ScPtAgIn, film, in (110) orientation,, approx. thickness 12 Å, Hg instead of the outermost Ag; MS0 (remark: doubtful); density of states within about 0.2 eV of the Fermi level 0.447 states/eV per atom
ordered Cd0.5Hg0.5S0.5Se0.5 in P3m1, (11-20) surface plane, film thickness 4.2 Å; PBEsol; surface energy 0.22 J/m²
ThPt4Ge12 in Im-3, platinum-site gold, 1 of 8 replaced; r2SCAN; density of states within about 0.4 eV of the Fermi level 0.404 states/eV per atom
Y4Ni3Bi8 in P-4m2, neutral nickel self-interstitial, 30-atom supercell, referenced to the pure elements; MS-PBEl (remark: doubtful: it includes the strain energy of another functional's geometry); formation energy -0.15 eV